Calculated properties

Compound  Space group  Functional  Result
Cu7Ag  P4/mmm  DFT-r2SCAN  real part of the dielectric function at 633 nm -10; imaginary part of the dielectric function at 633 nm 7.7
PdSc  Pnma  DFT-r2SCAN  real part of the dielectric function at 633 nm -4.4; imaginary part of the dielectric function at 633 nm 16
IrRb2F6  P-3m1  DFT-r2SCAN  ΔE to next VB (same spin) 0.00 eV
Ga2SiTe  I-42d  r2SCAN+rVV10  bulk elastic modulus 59 GPa
Sr2Rh3PtSb4  P-4m2  DFT-r2SCAN  interband imaginary permittivity ε″ at 3 eV 6.4; interband imaginary permittivity ε″ at 5 eV 7.1
Na2PbNpCl8  P2/m  r2SCAN+rVV10 shifted to the HSE06 gap  zero-frequency electronic refractive index 1.81; ε_inf 3.29; RI at 589 nm 1.89; birefringence Δn at long wavelengths 0.088; birefringence at 589 nm 0.141; direct-transition absorption onset at α = 1 × 10⁴ cm⁻¹ 2.21 eV
Mg2BaN2  P-3m1  DFT-r2SCAN  EFG tensor eigenvalue V_zz for Ba -21.8 ×10²¹ V/m²; asymmetry parameter of the electric field gradient at Ba 0.00; unsigned quadrupole coupling constant (QCC) of Ba 124 MHz; highest NQR transition frequency for Ba 62.2 MHz; EFG tensor eigenvalue V_zz for Mg 0.67 ×10²¹ V/m²; asymmetry parameter of the electric field gradient at Mg 0.00
Mg2SrAs2  P-3m1  r2SCAN+rVV10  11 component of the elastic stiffness tensor in Voigt notation 108 GPa; 12 component of the elastic stiffness tensor in Voigt notation 31.0 GPa; 13 component of the elastic stiffness tensor in Voigt notation 26.7 GPa; 33 component of the elastic stiffness tensor in Voigt notation 97.6 GPa; 44 component of the elastic stiffness tensor in Voigt notation 45.0 GPa; 14 component of the elastic stiffness tensor in Voigt notation 4.5 GPa